Calculated properties

r2SCAN+U+rVV10 run on triclinic ZnMn3O10 (space group P1) finished: B0 = 43 GPa